## O$_4$Tl$_3$V (space group Imm2)
r2SCAN, averaged at 300 K results
average hole effective mass: 1.00 mₑ

## MgZn2-type KPb$_2$
r2SCAN results
calculated density: 7.12 g/cc
energy relative to competing phases: 13 meV per atom
cohesive energy of the solid: 2.43 eV/atom
electronic DOS g(E$_F$): 0.39 per eV per atom